Calculated properties

Formula; Space group; Functional; Remark; Result; expt.
BaSr3Ca2Mo2O12; R3m; r2SCAN meta-GGA; has imaginary modes; "optical dielectric constant 4.32; index of refraction 2.08; linear birefringence 0.013; R (below E_g) 0.123; electronic polarizability α_e 35.8 Å³ per formula unit; highest infrared-active longitudinal optical mode frequency 842 cm-1"; -
Fe₂ScF₉; P-3m1, trigonal; HSE06 hybrid DFT; -; "optical dielectric constant 2.26; index of refraction 1.50; linear birefringence 0.002; R (below E_g) 0.040; electronic polarizability α_e 12.7 Å³ per formula unit"; -
La3Mn2Sb3O14; R-3m; HSE06 hybrid DFT; -; "optical dielectric constant 3.96; index of refraction 1.99; linear birefringence 0.004; R (below E_g) 0.110; electronic polarizability α_e 34.9 Å³ per formula unit"; -
Ge₂Se₃S; Cm, monoclinic; r²SCAN and r²SCAN+rVV10; -; "optical dielectric constant 5.40; ε_ionic 1.60; index of refraction 2.32; linear birefringence 0.582; R (below E_g) 0.159; electronic polarizability α_e 24.1 Å³ per formula unit"; -
C₃H₈CaNO₇P; P2₁, monoclinic; HSE06 hybrid DFT; -; "optical dielectric constant 2.48; index of refraction 1.58; linear birefringence 0.068; R (below E_g) 0.050; electronic polarizability α_e 14.9 Å³ per formula unit"; -
AgGaSiSe4; I-4; r²SCAN and r²SCAN+rVV10; -; "optical dielectric constant 6.95; ε_ionic 2.56; index of refraction 2.64; linear birefringence 0.010; R (below E_g) 0.203; electronic polarizability α_e 26.9 Å³ per formula unit"; -
SnS₂; R-3m, rhombohedral; r²SCAN and r²SCAN+rVV10; -; "optical dielectric constant 6.58; ε_ionic 6.33; index of refraction 2.57; linear birefringence 0.495; R (below E_g) 0.193; electronic polarizability α_e 10.8 Å³ per formula unit"; "SnS2 (CdI2 type, P-3m1): size of the birefringence 0.69 (single crystal, at 690 nm); SnS2 (P-3m1): electronic permittivity 5.7 (along c, infrared reflectivity), refractive index 2.16 (along c)"
HfGeO4; I41/amd; HSE06 hybrid DFT; -; "optical dielectric constant 3.77; index of refraction 1.94; linear birefringence 0.101; R (below E_g) 0.103; electronic polarizability α_e 7.98 Å³ per formula unit"; -
Ba₇SrTi₈O₂₄; I4mm, tetragonal; r2SCAN meta-GGA; has imaginary modes; "optical dielectric constant 5.46; index of refraction 2.34; linear birefringence 0.142; R (below E_g) 0.161; electronic polarizability α_e 73.4 Å³ per formula unit; highest infrared-active longitudinal optical mode frequency 770 cm-1"; -
Th₂O(PO₄)₂; Cmce, orthorhombic; HSE06 hybrid DFT; -; "optical dielectric constant 2.80; index of refraction 1.67; linear birefringence 0.075; R (below E_g) 0.063; electronic polarizability α_e 19.3 Å³ per formula unit"; -
AgNb(AsO4)2; P-3m1; r2SCAN meta-GGA; has imaginary modes; "optical dielectric constant 4.02; index of refraction 2.01; linear birefringence 0.014; R (below E_g) 0.112; electronic polarizability α_e 20.0 Å³ per formula unit; highest infrared-active longitudinal optical mode frequency 1015 cm-1"; -
CsBiF6; R-3; HSE06 hybrid DFT; -; "optical dielectric constant 2.16; index of refraction 1.47; linear birefringence 0.014; R (below E_g) 0.036; electronic polarizability α_e 10.0 Å³ per formula unit"; -
LaCrO₄(OH); P2₁/c, monoclinic; r2SCAN meta-GGA; -; "optical dielectric constant 3.88; ε_ionic 8.65; index of refraction 1.97; linear birefringence 0.031; R (below E_g) 0.107; electronic polarizability α_e 12.3 Å³ per formula unit"; -
ZnVF₆; P-1, triclinic; r²SCAN+U and HSE06; -; "optical dielectric constant 2.52; ε_ionic 5.75; index of refraction 1.59; linear birefringence 0.025; R (below E_g) 0.051; electronic polarizability α_e 7.89 Å³ per formula unit"; -
La2Ta2O7F2; C2/m; r2SCAN meta-GGA; -; "optical dielectric constant 4.07; ε_ionic 23.4; index of refraction 2.02; linear birefringence 0.117; R (below E_g) 0.114; electronic polarizability α_e 22.4 Å³ per formula unit"; -
fergusonite LuNbO4; C2/c; r2SCAN meta-GGA; -; "optical dielectric constant 4.62; ε_ionic 15.5; index of refraction 2.15; linear birefringence 0.123; R (below E_g) 0.133; electronic polarizability α_e 9.29 Å³ per formula unit"; -